Computed values

When the reaction HfCl4 → HfCl3* + Cl* (with further changes of bonds) on NiSi(010) without adsorbates, in the Pnma convention that takes b as the shortest axis (1.13 nm² cell) is calculated with r2SCAN+rVV10 (remark: the slab has a lower form), the atoms-in-molecules (AIM) charge of the reacting Ni atom at the transition state is -0.68 e, the atoms-in-molecules (AIM) charge of the reacting Si atom at the transition state is 0.85 e, the atoms-in-molecules (AIM) charge of the reacting Hf atom at the transition state is 2.14 e and the atoms-in-molecules (AIM) charge of the reacting Cl atom at the transition state is -0.78 e.
When germanium incorporated on the hafnium sublattice in hafnon (hafnium orthosilicate) (charge -1, spin 1/2, about C2v symmetry, nucleus: O with 1 Si at 1.60 Å and 1 Hf at 2.01 Å, 2.64 Å from the atom with the most spin, mean of 2 alike) is calculated with DFT-HSE06 (remark: this charge is never the stable one), the PAW-sphere p spin population of the atom is 0.018 electrons.
When the aqueous cleavage of the Si-N bond of Si(NH2)3-NH2 (a cluster model of silicon nitride) by HO2⁻ (keeping its O-O bond) (3 further explicit waters, etchant at 1 mol/L, associative path) is calculated with ωB97M-V/C-PCM//B3LYP-D4 (remark: this method missed its lab check; the change with temperature is unreliable; ωB97M-V's Si-N barriers are far below those from measured etch rates), the per-bond log10 TST rate (rate in s⁻¹) for 1 M etchant at T = 80 °C is 2.1.
When the reaction CH2CCH2* + O* → CH2CCH* + OH* on Ir(211) is calculated with rev-vdW-DF2, the C-H bond length in the transition state (breaking bond) is 1.37 angstrom, the H–O distance in the transition state, forming bond is 1.23 angstrom, the rigid-slab imaginary frequency at the first-order saddle point, given as a positive number is 1438 cm^-1, the q$_{Bader}$(ads) at the TS is -0.65 e and the zero-point vibrational energy correction to the forward reaction barrier is -0.18 eV.
We ran PBE0-D3(BJ)//ωB97X-D3(BJ) on gaseous TaEtCl4 (name: tetrachloro(ethyl)tantalum) (remark: not checked against measurements) and found that its vertical ionization energy is 10.03 eV, its adiabatic ionisation energy is 8.57 eV, its EA_vert is 1.83 eV, its electron affinity E(optimized neutral) − E(optimized anion) is 2.06 eV and its vertical detachment energy of the anion is 2.36 eV.
We ran r2SCAN+rVV10 on one Ru atom on free-standing pristine monolayer 1H-WSe2 (at the transition state for passing through) and found that its distortion energy of the sheet is 6.35 eV.
When the complex formed by fluorine incorporated on the carbon sublattice and a carbon-site vacancy in 4H-silicon carbide (4H polytype, charge +2, spin 1/2, on the quasi-cubic site of C and the quasi-cubic site of C, about C1 symmetry, nucleus: Si with 3 C at 1.87 to 1.90 Å and 1 Si at 2.65 Å, with the most spin) is calculated with PBEsol on HSE06 geometries, the Voronoi spin population of the atom is 0.225 electrons.
We ran r2SCAN+rVV10 on a cluster of 2 Ta atoms on the bare GaN(10$\bar{1}$0) surface (lowest heaped or upright form) and found that its shortest Ta-Ta distance in the cluster is 2.53 angstrom, its shortest distance to a surface N atom is 1.91 angstrom, its Bader charge transfer from the cluster to the support (positive when the cluster loses electrons) is 1.22 e, its m$_s$ of the cluster (Hirshfeld, net) is 3.1 Bohr magnetons and its cluster adhesion energy referenced to the unrelaxed gas-phase cluster in its supported shape (positive means bound) is 5.45 eV.
When the aqueous oxidation of the Si-Si bond of Si(SiH3)F2-SiH3 (a cluster model of silicon) by ClO⁻ (3 further explicit waters, etchant at 1 mol/L, an alternative to the lowest path found, multistep oxidation) is calculated with ωB97M-V/C-PCM//B3LYP-D4 (remark: this method missed its lab check), the overall free-energy barrier ΔG‡ (25 °C, largest climb from the reactants or any earlier minimum) is 48.3 kJ/mol.
We ran r2SCAN on r2SCAN+rVV10 geometries on a Cl atom (bonded to In) of intact adsorbed InCl3 on bare Si(100), with buckled dimers (p(2×2)) (coverage 0.85 per nm²) (remark: partly dissociated, with a bond stretched by over 18%; at best metastable, as a reacted form is lower; a charge-transfer final state, so the main line may lie higher) and found that its final-state partial charge on Cl from Bader analysis, including the charge of the core hole is 0.09 e and its change in adsorbate Bader electron population from the ground state to the core-hole state (overestimates electron transfer) is 0.52.
When an isolated neutral P–Ga atom pair (lowest electronic state found, spin-unrestricted) is calculated with scalar-relativistic r2SCAN, the N↑ − N↓ at 0.5 Å separation is 0.00, the N↑ − N↓ at 0.6 Å separation is 0.00, the N↑ − N↓ at 0.7 Å separation is 0.00, the N↑ − N↓ at 0.8 Å separation is 0.00, the N↑ − N↓ at 0.9 Å separation is 0.00 and the N↑ − N↓ at 1 Å separation is 0.00.
When MoCl$_3$(a) → MoCl$_2$(a) + Cl(a) on the Si-terminated (112) face of the tetragonal polymorph of MoSi$_2$ is calculated with r2SCAN+rVV10//rev-vdW-DF2 (remark: this method puts whole depositions too far uphill), the reaction energy relative to isolated adsorbed species, without coadsorbate interactions is -0.57 eV.
We ran r2SCAN+rVV10 on the reaction O-[C4H13NSi]* + MoO2Cl2 → O-MoOCl2(O[C4H13NSi])* at a full inhibitor layer of bis(dimethylamino)dimethylsilane (bound by SiMe2(NMe2)2 + 2 H* → SiC4H13N* + C2H7N; 2.0 per nm²), less one molecule per cell, on amorphous WO$_3$ surface bearing 4.1 OH groups per square nanometer, a model of the native oxide on W metal (1.46 nm² cell) (remark: one patch of a glass that a learned potential made) and found that its atoms-in-molecules (AIM) charge of the reacting Si atom at the transition state is 3.05 e and its atoms-in-molecules (AIM) charge of the reacting Mo atom at the transition state is 2.64 e.
We ran DFT-HSE06 on a Si vacancy (V_Si) near the interface of SiO$_2$ with the polar basal faces of 4H-SiC (5.8 Å into the 4H-SiC from interface 1, the Si face, (0001), of 4H-SiC against SiO2, at a site bonded to 4 C) (remark: one site in one model; the defect moves or rebonds away from this site; this method missed its lab check) and found that its isotropic C$\bar{1}$3 hyperfine coupling of the atom with the most spin at charge state +1 is 113.2 MHz.
When a C atom (in C2H5; bonded to 2 H and C, and to Ru of the surface) of reacted GaEt3 (split into C4H10Ga (on Ru) and C2H5 (on Ru)) on Ru(0001)-(2×2) with 0.25 ML of O in hcp sites (coverage 0.99 per nm²) is calculated with RPBE ΔSCF on r2SCAN+rVV10 geometries (remark: its lab check passed, but had no case like this; other products may be lower), the carbon 1s electron binding energy below the Fermi level after calibration against a single experimental peak is 282.82 eV.
When SiH$_2$Cl adsorbed on δ-Ni$_2$Si(100) (b < a < c setting) with Ni termination is calculated with rev-vdW-DF2 (remark: this method missed its lab check), the energy of formation from SiH$_4$(g), HCl(g) and H$_2$(g) is -2.70 eV.
When TiP$_2$ (titanium diphosphide) (space group Pnma) (r2SCAN structure, axes b < a < c) is calculated with DFT-r2SCAN, the (ρ₀λ)_a, constant mean free path is 33.5 ×10⁻¹⁶ Ω m², the b-axis ρ₀λ figure of merit in the constant-mean-free-path approximation is 31.6 ×10⁻¹⁶ Ω m², the c-axis ρ₀λ figure of merit in the constant-mean-free-path approximation is 68.2 ×10⁻¹⁶ Ω m² and the ρλ (constant λ, from direction-averaged σ) is 39.4 ×10⁻¹⁶ Ω m².
We ran DFT-PBEsol on the 180° domain wall on (010) in polar orthorhombic (Pca21) HfO$_2$ (with the tetragonal pattern reversed and the polar layers in register, which is locally Pbca, at -3% biaxial strain across the polar axis) (remark: not checked against measurements) and found that its change in polarisation across the wall, with O crossing the cation plane is 132.5 μC/cm².
We ran LAK ΔSCF on r2SCAN geometries on an In atom (neighbours O at 2.04, 2.07, 2.12, 2.20 and 2.33 Å; nearest metal Zn at 3.24 Å) in amorphous InGaZnO4 (defect-free, quenched sample 6) (remark: not checked against measurements; a learned potential made the glass) and found that its In 3d core-level binding energy shift relative to the In average in the defect-free film is -0.32 eV.
We ran DFT-HSE06 on Ge on Si's site next to interstitial H in alpha-quartz SiO2 (space group P3221) (charge 0, spin 1/2, about C1 symmetry, nucleus: Ge with 3 O at 1.74 to 1.80 Å, part of the defect and with the most spin) (remark: this charge is never the stable one; the isotropic part lacks core polarization) and found that its a$_{iso}$(⁷³Ge) is -728 MHz and its ⁷³Ge anisotropic hf coupling A$_{aniso}$ (A∥ = A$_{iso}$ + 2A_aniso) is -21.6 MHz.
We ran DFT-r2SCAN on the complex formed by fluorine incorporated on the oxygen sublattice and gallium incorporated on the aluminum sublattice in alpha-aluminum oxide (space group R$\bar{3}$c) (charge +1) and found that its Bader charge of one O atom 2.9 Å from the defect center is -1.56 e, its O Bader charge (mean of 2 atoms, 3.2 Å from defect centre) is -1.68 e, its O Bader charge (mean of 2 atoms, 3.6 Å from defect centre) is -1.68 e and its Bader charge of one O atom 3.7 Å from the defect center is -1.68 e.
When dissociative electron attachment to gas-phase POCl yielding Cl⁻ and PO is calculated with r2SCAN-D4//ωB97X-D3(BJ) (remark: not checked against measurements), the reaction threshold energy from thermochemistry at 0 K is 0.27 eV.
We ran r2SCAN with HSE06 band edges on magnesium incorporated on the cerium sublattice in ceria (cerium dioxide) (remark: such peaks were too low in GaN) and found that its peak photon energy emitted if electron capture by the +1 charge state is radiative is 1.66 eV.
We ran r2SCAN+rVV10 on Cl$_2$ on β-Si$_3$N$_4$(0001) (6.0 F/nm², 6.0 NH/nm²) (coverage 0.67 per nm², intact) and found that its shortest nonbonded Cl···F distance between adsorbate Cl and surface F is 2.79 angstrom and its largest Δd(Cl-Cl) on adsorption is 0.003 angstrom.
When the gas-phase reaction CH3C(CH2)NCCH2 → CH3CCH2 + CH2CN is calculated with optB88-vdW//PBE0-D3(BJ) (remark: not checked against measurements), the reaction enthalpy at 298 K is 275.0 kJ/mol.
We ran DFT-r2SCAN on an In atom (bonded to 5 O; 3.32 Å from the defect) at interstitial H (charge +1; as a hydroxyl; nearest metals Zn at 2.5 Å, Zn at 2.5 Å, Zn at 2.6 Å, Zn at 2.6 Å and Zn at 2.6 Å) in a-InZnO (In:Zn = 1:3) (remark: not checked against measurements; a learned potential made the glass; includes a lasting rearrangement of the glass; without the cell's charged background, about 0.2 eV higher per unit of positive charge; with the core hole its sign may differ) and found that its initial-state In 1s binding energy relative to the average for indium in the defect-free film is 0.26 eV and its ΔE$_B$(In 1s, initial state) with respect to the same site in the defect-free cell is 0.03 eV.
We ran DFT-PBEsol on C15 TiCr$_2$ (remark: not checked against measurements) and found that its spin-summed Fermi surface area is 25.4 Å⁻², its v$_F$ (Fermi-surface average) is 4.46 ×10⁵ m/s and its density of states at the Fermi level is 0.524 states/(eV atom).
When the reaction Zn(CH3COO)2* + 2 H* (on O) → Zn vacancy holding 2 H + Zn(CH3COO)2(g) at a top Zn atom (originally bonded to 3 O) on clean w-ZnO(10$\bar{1}$0) (1.34 nm² cell) is calculated with RPBE//r2SCAN+rVV10 (remark: not checked against measurements; a state may be metastable), the ΔE$_{des}$ of the etch product is 1.55 eV.
We ran DFT-HSE06 on Au$_3$Cd intermetallic (space group Pm$\bar{3}$m) (remark: not checked against measurements) and found that its ballistic conductance per unit area across the (001) plane is 0.823 ×10¹⁵ S/m², its ballistic conductance per unit area across the (110) plane is 0.869 ×10¹⁵ S/m², its ballistic conductance per unit area across the (111) plane is 0.840 ×10¹⁵ S/m² and its orientation-averaged ballistic conductance per unit area is 0.844 ×10¹⁵ S/m².
When a surface Mo atom (bonded to 2 O and 10 Mo, and to O of the adsorbate; 1.1 Å below the adsorbate-free surface's top heavy atom) beside intact adsorbed RuCpEt(CO)2 on Mo(110) with one threefold-site O atom per two top-layer Mo atoms (2×1 periodicity) (coverage 0.89 per nm²) is calculated with r2SCAN ΔSCF on r2SCAN+rVV10 geometries (remark: its lab check passed, but had no case like this), the molybdenum 3d5/2 electron binding energy below the Fermi level after calibration against a single experimental peak is 228.34 eV, the ΔBE(Mo 3d5/2) vs. the substrate peak is 0.45 eV, the Mo 3d5/2 XPS shift due to initial-state effects, measured from the substrate's own peak is 0.54 eV and the Mo 3d5/2 XPS shift due to final-state effects, measured from the substrate's own peak is -0.09 eV.
When the gas-phase electron-impact dissociative ionization WO$_2$Cl + e⁻ → Cl⁺ + WO$_2$ + 2e⁻ is calculated with B2GP-PLYP-D3(BJ)//ωB97X-D3(BJ) (remark: not checked against measurements), the reaction threshold energy from thermochemistry at 0 K is 17.78 eV.
We ran scalar-relativistic LDA on an isolated neutral Fe–W atom pair (lowest electronic state found, relative to the separate atoms) (remark: not checked against measurements) and found that its interatomic potential at 0.3 Å is 10505.9 eV, its interatomic potential at 0.35 Å is 6956.5 eV, its interatomic potential at 0.4 Å is 4697.0 eV, its interatomic potential at 0.45 Å is 3262.8 eV, its interatomic potential at 0.5 Å is 2330.5 eV and its interatomic potential at 0.6 Å is 1250.6 eV.